Simulation summary

We ran r²SCAN on an In atom (bonded to 6 O; 3.81 Å from the defect) at an O vacancy with one H 2.7 Å away (charge -1; as H on metal; the missing O was bonded to 1 In, 1 Ga and 1 Zn; the metals nearest to the vacant site are Ga at 1.6 Å, Zn at 1.7 Å, In at 2.3 Å, Zn at 3.2 Å and Zn at 3.7 Å) in amorphous In-Ga-Zn-O (In:Ga:Zn = 5:1:6) (remark: such values missed their lab check, which had only other elements; a learned potential made the glass; it may ionize in a larger cell; metals trap two of the electrons, and in HSE06 such forms are almost never as stable as charge +1) and found that its ¹¹⁵In NQCC (C_Q) is -156 MHz and its quadrupole asymmetry parameter η is 0.59.

We ran HSE06 on r²SCAN geometries on an In atom (bonded to 5 O; 2.89 Å from the defect) at interstitial H (charge -1; as H on metal; nearest metals In at 1.9 Å, In at 2.0 Å, Zn at 2.7 Å, In at 2.9 Å and In at 3.5 Å) in a-InZnO (In:Zn = 5:1) (remark: such values missed their lab check, which had only other elements; a learned potential made the glass; usually not the lowest form at this charge; includes a lasting rearrangement of the glass) and found that its ¹¹⁵In NQCC (C_Q) is 285 MHz.

We ran HSE06 on r²SCAN geometries on an In atom (neighbours O at 2.05, 2.11, 2.14, 2.22 and 2.23 Å; nearest metal In at 3.22 Å; 2.34 Å from the defect) at an O vacancy (charge +2; the missing O was bonded to 4 In; nearest metals In at 2.2 Å, In at 2.3 Å, In at 2.3 Å, In at 2.5 Å and In at 3.6 Å) in a-InGaO (In:Ga = 2:1) (remark: such values missed their lab check, which had only other elements; a learned potential made the glass; the sign means little, as η is near 1) and found that its ¹¹⁵In NQCC (C_Q) is -312 MHz and its quadrupole asymmetry parameter η is 0.96.

We ran HSE06 on r²SCAN geometries on an In atom (neighbours O at 2.11, 2.11, 2.18, 2.19 and 2.32 Å; H at 1.97 Å; nearest metal In at 3.22 Å; 1.97 Å from the defect) at an O vacancy holding one H (charge -1; as H on metal; the missing O was bonded to 3 In; nearest metals In at 1.7 Å, In at 2.3 Å, In at 2.5 Å, In at 3.0 Å and In at 3.0 Å) in amorphous In-Zn oxide (In:Zn = 2:1) (remark: such values missed their lab check, which had only other elements; a learned potential made the glass; the structure isn't a minimum in HSE06; it may ionize in a larger cell; metals trap two of the electrons, and in HSE06 such forms are almost never as stable as charge +1) and found that its ¹¹⁵In NQCC (C_Q) is 281 MHz and its quadrupole asymmetry parameter η is 0.14.

We ran r²SCAN on an In atom (neighbours O at 2.09, 2.14, 2.21, 2.24 and 2.28 Å; H at 1.84 Å; nearest metal Ga at 3.09 Å; 1.84 Å from the defect) at an O vacancy holding two H (charge 0; as two H on metals; the missing O was bonded to 3 In and 1 Ga; nearest metals In at 2.1 Å, Ga at 2.2 Å, In at 2.3 Å, In at 2.4 Å and In at 3.3 Å) in a-InGaO (In:Ga = 3:1) (remark: such values missed their lab check, which had only other elements; a learned potential made the glass) and found that its ¹¹⁵In NQCC (C_Q) is -139 MHz and its quadrupole asymmetry parameter η is 0.38.

We ran r²SCAN on an In atom (bonded to 6 O; 2.98 Å from the defect) at interstitial H (charge -1; as a hydroxyl; nearest metals Zn at 2.3 Å, Zn at 2.5 Å, In at 2.6 Å, In at 2.6 Å and In at 2.8 Å) in a-InZnO (In:Zn = 1:2) (remark: such values missed their lab check, which had only other elements; a learned potential made the glass; it may ionize in a larger cell; metals trap two of the electrons, and in HSE06 such forms are almost never as stable as charge +1; includes a lasting rearrangement of the glass) and found that its ¹¹⁵In NQCC (C_Q) is -87 MHz and its quadrupole asymmetry parameter η is 0.14.

We ran HSE06 on r²SCAN geometries on an In atom (neighbours O at 2.07, 2.09, 2.14 and 2.27 Å; H at 1.98 Å; nearest metal Zn at 3.17 Å; 1.98 Å from the defect) at an O vacancy with one H 2.6 Å away (charge -1; as H on metal; the missing O was bonded to 2 In and 1 Zn; the metals nearest to the vacant site are In at 1.5 Å, In at 1.9 Å, Zn at 3.3 Å, Zn at 3.4 Å and Zn at 3.5 Å) in amorphous InGaZnO4 of low density (5.53 g/cm³) (remark: such values missed their lab check, which had only other elements; a learned potential made the glass; the structure isn't a minimum in HSE06; metals trap two of the electrons, and in HSE06 such forms are almost never as stable as charge +1) and found that its ¹¹⁵In NQCC (C_Q) is -263 MHz and its quadrupole asymmetry parameter η is 0.41.

When an In atom (bonded to 6 O; 3.62 Å from the defect) at an O vacancy (charge +2; the missing O was bonded to 3 In; nearest metals In at 2.3 Å, In at 2.4 Å, In at 2.8 Å, In at 3.6 Å and In at 3.6 Å) in amorphous In-Ga-Zn-O (In:Ga:Zn = 4:1:1) is calculated with r²SCAN (remark: such values missed their lab check, which had only other elements; a learned potential made the glass; includes a lasting rearrangement of the glass), the ¹¹⁵In NQCC (C_Q) is 266 MHz and the quadrupole asymmetry parameter η is 0.77.